Computed values

Cd3 Se1 Te3 Zn1 (R3m, #160) by DFT (r2SCAN) => hole conductivity effective mass (directional harmonic mean) 0.237 mₑ
Ba2 Br5 Cl1 Sr1 (Cm, #8) by DFT (PBEsol) (remark: doubtful) => hole conductivity effective mass (directional harmonic mean) 0.885 mₑ
Br2 Cl2 Cs2 Pt1 (Pmm2, #25) by DFT (r2SCAN) (remark: doubtful) => hole conductivity effective mass (directional harmonic mean) 4.880 mₑ
At4 La4 Se3 Te1 (Cm, #8) by DFT (LDA) => hole conductivity effective mass (directional harmonic mean) 0.526 mₑ
magnesium copper selenide MgCu₂Se₂ (R3̄m, #166) by DFT (r2SCAN) => hole conductivity effective mass (directional harmonic mean) 0.554 mₑ
ordered PbS₀.₈Te₀.₂ (R3̄m, #166) by SOGGA (remark: doubtful) => hole conductivity effective mass (directional harmonic mean) 0.123 mₑ
titanium tin sulfide TiSnS₄ (I4̄, #82) by DFT (PBEsol) => hole conductivity effective mass (directional harmonic mean) 0.778 mₑ, shear modulus (VRH average) 9.78 GPa, Young's modulus (Voigt–Reuss–Hill average) 24.05 GPa, elastic tensor component C11 22.39 GPa, elastic tensor component C12 3.84 GPa
C2 Cs1 S6 Sc1 (R3̄, #148) by DFT (PBEsol) => hole conductivity effective mass (directional harmonic mean) 1.206 mₑ, shear modulus (VRH average) 8.62 GPa, Young's modulus (Voigt–Reuss–Hill average) 23.16 GPa, elastic tensor component C11 43.94 GPa, elastic tensor component C12 14.54 GPa
ScCuSnS3 (P21/m) by DFT (r2SCAN) => hole conductivity effective mass (directional harmonic mean) 0.615 mₑ
B2NP (Pmn21) by r²SCAN-L => hole conductivity effective mass (directional harmonic mean) 0.371 mₑ
BaSr3Cl4I4 (I4mm) by SG4 (remark: doubtful) => hole conductivity effective mass (directional harmonic mean) 0.648 mₑ
NaAgS (F-43m) by MGGAC => hole conductivity effective mass (directional harmonic mean) 0.469 mₑ
lead mercury sulfide PbHgS₂ (P3m1, #156) by v2-sregTM (remark: doubtful) => hole conductivity effective mass (directional harmonic mean) 0.350 mₑ
Ba3 Ge1 S5 (P4̄3m, #215) by DFT (PBEsol) => hole conductivity effective mass (directional harmonic mean) 0.882 mₑ, shear modulus (VRH average) 13.72 GPa, Young's modulus (Voigt–Reuss–Hill average) 37.19 GPa, elastic tensor component C11 56.02 GPa, elastic tensor component C12 36.27 GPa, elastic tensor component C44 17.10 GPa
ordered InP₀.₄As₀.₆ (R3m, #160) by r²SCAN+rVV10 => hole conductivity effective mass (directional harmonic mean) 0.084 mₑ
Al1 As1 In2 P2 (P3m1, #156) by TASK => hole conductivity effective mass (directional harmonic mean) 0.263 mₑ
CsK3Te2 (P-4m2) by DFT (r2SCAN) => hole conductivity effective mass (directional harmonic mean) 2.174 mₑ
Sr4TeS3 (Pm-3m) by DFT (LDA) => hole conductivity effective mass (directional harmonic mean) 0.416 mₑ
potassium calcium antimonide KCa₄Sb₃ (P4/mmm, #123) by MS0 => hole conductivity effective mass (directional harmonic mean) 0.330 mₑ
ordered Ga₀.₂Sc₀.₈N (I4̄, #82) by optPBE-vdW => hole conductivity effective mass (directional harmonic mean) 2.755 mₑ
Na2MnGeS4 (I-4) by r²SCAN+rVV10 (remark: doubtful) => hole conductivity effective mass (directional harmonic mean) 7.588 mₑ
Al1 As3 B3 Sb1 (Cm, #8) by DFT (r2SCAN) => hole conductivity effective mass (directional harmonic mean) 0.217 mₑ, mixing enthalpy with respect to Cm AlB₃As₄ and Cm AlB₃Sb₄ 59.88 meV atom⁻¹
lutetium indium sulfide LuInS₂ (P6₃/mmc, #194) by mBEEF => hole conductivity effective mass (directional harmonic mean) 0.327 mₑ
Au2 Cd1 Hf1 Se2 Te2 (Fmm2, #42) by DFT (r2SCAN) => hole conductivity effective mass (directional harmonic mean) 0.505 mₑ